DFT results

tetragonal BeHgS2 (space group I-42d), Ag incorporated on the Be sublattice, 1 in 8
functional: r2SCAN-L
remark: doubtful
net magnetic moment of the simulation cell (spin only): 0.334 μ_B
maximum spin magnetic moment on a single atom: 0.061 μ_B

monoclinic MgPd3P (space group P21/m), (010) facet, 5.9 Å film
functional: r2SCAN+rVV10
work function: 4.3 eV

rhombohedral RbDyO2 (space group R-3m), (11-20) facet, 6.9 Å film
functional: GGA-PBEsol
DOS within ~0.2 eV of EF: 1.248 states/eV per atom
spin polarisation of the electronic states near the Fermi level: -99.99 %
maximum spin magnetic moment on a single atom: 4.835 μ_B

monoclinic SnTe5 (space group P2/m), (100) facet, 5.5 Å film
functional: PET-MAD-S 1.6 (machine-learned potential)
surface energy γ: 0.2 J/m2

tetragonal La2Ir3NiP4 (space group P-4m2), neutral P antisite on the Ni site, 40-atom cell, from the pure elements
functional: vdW-DF-C09
remark: doubtful: it includes the strain energy of another functional's geometry
E_form: 0.5 eV

Ti3MoCo2 (space group Cmmm)
functional: EAM (force field)
Voigt–Reuss–Hill shear modulus: 44.02 GPa
modulus of elasticity (Hill average): 119.0 GPa
maximum zone-centre vibrational frequency of the computational cell: 289.2 1/cm
VRH Poisson's ratio: 0.351
longitudinal acoustic velocity (polycrystalline average): 5.429 km s⁻¹
polycrystalline transverse sound velocity: 2.602 km s⁻¹

rhombohedral TiNbMo4Ru2 (space group R-3m), (10-10) facet, 6.4 Å film
functional: r²SCAN
surface energy γ: 2.7 J/m2

B2 CoGa (space group Pm-3m), Be substituting for Co, 1 in 16
functional: GGA-PBEsol
DOS within ~0.4 eV of EF: 0.603 states/eV per atom
spin polarisation of the electronic states near the Fermi level: 0.38 %
net magnetic moment of the simulation cell (spin only): 0.426 μ_B
maximum spin magnetic moment on a single atom: 0.158 μ_B

cubic ZrCu2Ga (space group Fm-3m), Al incorporated on the Ga sublattice, 1 in 8
functional: DFT-LDA
DOS within ~0.4 eV of EF: 0.306 states/eV per atom

Sr3CuSn3 (space group P-1), Ca substituting for Sr (14-fold site), 1 in 12
functional: HISS
DOS within ~0.4 eV of EF: 0.234 states/eV per atom

monoclinic InSb3S6 (space group P21/m), two-dimensional structure, 1 layer
functional: rVV10
mh* (harmonic average over directions): 0.613 m_0

rhombohedral Al5P2As2Sb (space group R3m), (11-20) facet, 8.0 Å film
functional: HSE12
IP: 5.7 eV

orthorhombic K2PdS2 (space group Immm), (100) facet, 10.8 Å film
functional: r²SCAN
surface energy γ: 0.9 J/m2

hexagonal Ta2PdAl3 (space group P63/mmc), (10-10) facet, 13.4 Å film
functional: GGA-PBEsol
surface energy γ: 2.3 J/m2

Fe3PtNi8 (space group P2/m), neutral Pt-on-Ni antisite (site 5 of 5), 24-atom cell
functional: HSE
DOS within ~0.4 eV of EF: 0.284 states/eV per atom
spin polarisation of the electronic states near the Fermi level: -33.42 %
net magnetic moment of the simulation cell (spin only): 35.12 μ_B
maximum spin magnetic moment on a single atom: 3.570 μ_B

tetragonal Y2Ni4SnGe3 (space group P-4m2)
functional: r²SCAN
cell length a: 4.103 Å
c-axis length: 9.829 Å

monoclinic CdSnSiO5 (space group C2/c), Al incorporated on the Si sublattice, 1 in 4
functional: GGA-PBEsol
net magnetic moment of the simulation cell (spin only): 1 μ_B
maximum spin magnetic moment on a single atom: 0.118 μ_B

Heusler ScPd2Al (space group Fm-3m), (110) facet, 4.5 Å film
functional: PET-MAD-S 1.6 (machine-learned potential)
surface energy γ: 1.4 J/m2

orthorhombic Cu2SiTe3 (space group Fdd2)
functional: PET-OMat-S+D3(BJ) (machine-learned potential)
Voigt–Reuss–Hill shear modulus: 23.12 GPa
modulus of elasticity (Hill average): 61.35 GPa
VRH Poisson's ratio: 0.327
longitudinal acoustic velocity (polycrystalline average): 3.911 km s⁻¹
polycrystalline transverse sound velocity: 1.984 km s⁻¹
Debye temperature from elastic constants: 225.4 K

tetragonal Ir3CuZn4 (space group I4/mmm), (100) facet, 6.3 Å film
functional: r2SCAN+SOC
work function: 5.0 eV

tetragonal Sc8Ta (space group I4/mmm)
functional: PET-MAD-S 1.6 (machine-learned potential)
minimum optical phonon frequency ω_min at the Γ point (imaginary modes negative): 91.08 1/cm

orthorhombic BaIn2Ga (space group Amm2)
functional: PET-OMAD-S (machine-learned potential)
remark: without LO-TO splitting
highest phonon wavenumber at q = 0 (without LO–TO splitting): 156 1/cm

orthorhombic NbV2W3Mo6 (space group Cmmm), (010) facet, 14.0 Å film
functional: GGA-PBEsol
work function: 4.2 eV

monoclinic In8N4P2SbAs (space group Cm)
functional: GGA-PBEsol
DOS within ~0.4 eV of EF: 0.137 states/eV per atom
enthalpy of mixing ΔH_mix from the R3m end members In4N2PAs and In4N2PSb: 3.077 meV/atom

La2MnIr3 (space group R-3m), neutral La-on-Mn antisite, 24-atom cell
functional: HSE
DOS within ~0.4 eV of EF: 0.462 states/eV per atom
spin polarisation of the electronic states near the Fermi level: 4.47 %
net magnetic moment of the simulation cell (spin only): 11.81 μ_B
maximum spin magnetic moment on a single atom: 4.038 μ_B

triclinic SrZn3Ga9 (space group P-1), neutral Ga vacancy (12-fold site), 26-atom cell, from the pure elements
functional: r2SCAN+SOC
remark: doubtful: it includes the strain energy of another functional's geometry
E_form: 0.0 eV

RuPdGa2 (space group Fm-3m), (110) surface, 8.5 Å film
functional: PET-OMat-S (machine-learned potential)
surface energy γ: 1.0 J/m2

trigonal Cu5Al (space group P3m1)
functional: r²SCAN
cell length a: 2.608 Å
c-axis length: 24.59 Å

orthorhombic VOCl (vanadium(III) oxide chloride) (space group Pmmn), two-dimensional structure, 1 layer
functional: LDA+U
maximum spin magnetic moment on a single atom: 1.856 μ_B

orthorhombic Hg3ZnS2Se2 (space group Pmm2), neutral Zn vacancy, 32-atom cell
functional: GGA-PBEsol
calculated E_LUMO − E_HOMO: 0.000 eV

orthorhombic SrAuAg (space group Pnma)
functional: GGA-PBEsol
E_f: -0.5 eV atom⁻¹

tetragonal Rb2CaMgBi2 (space group P-4m2), neutral Ca antisite on the Mg site, 24-atom cell
functional: HSE
calculated widest band gap in the vicinity of the Fermi level: 1.202 eV
calculated E_LUMO − E_HOMO: 1.202 eV